BLYP predicts that rhombohedral MgCdZn5O7 (R3m) (at p = 2.5 GPa) has a calculated E_gap of 0.69 eV. DFT (PBEsol) gives tetragonal Ba2AgCd4Al3 (P-4m2) a mean atomic volume of 25.1 Å³/atom. GW (G₀W₀@PBE) predicts that ScGaAl2O6 (P-3m1) (+1.5% uniaxial strain along [0001]) has a calculated E_gap of 5.45 eV. rev-vdW-DF2 gives trigonal Sn3S5Te (P3m1) an electronic density of states near the Fermi level (within about 0.2 eV) of 0.249 states/eV per atom. r2SCAN meta-GGA gives monoclinic Co2Cu3Ni3 (Pm) a net magnetization of 0.69 Bohr magnetons per atom. AM05 predicts that tetragonal MgPd5AlGa (I4mm) has a calculated E_gap of 0.00 eV. PBE+U gives Y4Fe2TiO10 (I4/mmm) a maximum site-projected spin moment of 4.080 μ_B. PET-MAD-S 1.6 (machine-learned potential) gives monoclinic Ti4NbMo3Fe4 (P2/m) (at p = 8 GPa) a mean atomic volume of 14.0 Å³/atom. r2SCAN meta-GGA gives V2Ta3Mo2C7 (R3m) an E_f of -0.43 eV per atom. GAM gives rhombohedral Y2AsSb (R-3m) a mean atomic volume of 27.7 Å³/atom. r2SCAN meta-GGA gives tetragonal Nb5MoCo4 (P4/mmm) a mean atomic volume of 14.5 Å³/atom. DFT (PBEsol) predicts that hexagonal InAlS3 (P63/mmc) (-2% (10-10) biaxial strain) (remark: without LO-TO splitting) has a highest Γ-point phonon frequency of 445 1/cm. DFT (PBEsol) gives rhombohedral SrCa3MgIn3 (R-3m) (ordered R-3m structure with 50% unlike-atom pairs) an E_f of -0.40 eV per atom. r2SCAN meta-GGA predicts that RuCo3Ni3 (R3m) (+0.75% biaxial strain in the (0001) plane) has a spin polarization near the Fermi level of -55.72 %, a maximum site-projected spin moment of 2.012 μ_B, an E_strain of 1.686 meV per atom and an average in-plane normal stress (+ tensile, − compressive) of 3.218 GPa. SevenNet-0 (machine-learned potential) gives AuGe4P2 (C2/m) a minimum optical phonon frequency ω_min at the Γ point (imaginary modes negative) of 47.78 1/cm. PBEsol+DMFT gives tetragonal CrCo2Ir2ZnGa2 (P4mm) a maximum long-time d-shell magnetic moment in the paramagnetic phase of 2.644 μ_B and a largest equal-time local magnetic moment of any d shell of 3.057 μ_B.